DFT results

With HSE06, we obtain for a Ta₃B₂(101) slab [No. 127] (slab thickness = 7.2 Å) a work function φ of 3.80 eV.

With r²SCAN, we obtain for a perovskite YRuO₃(001) slab (slab thickness = 5.1 Å) a nearest-neighbor distance averaged over all atoms of 2.007 angstrom, a vertical distance between the film's topmost and bottommost nuclei of 4.317 angstrom and a min. internuclear distance of 1.912 angstrom.

With PET-OMat-S (machine-learned potential), we obtain for an YScPt₂(110) slab [No. 225] (slab thickness = 7.1 Å) a γ_surf of 0.97 J/m².

Calculations on Ag₈Ga₂Sb [No. 12] with r²SCAN yield a cell volume per atom of 17.8 A^3/atom.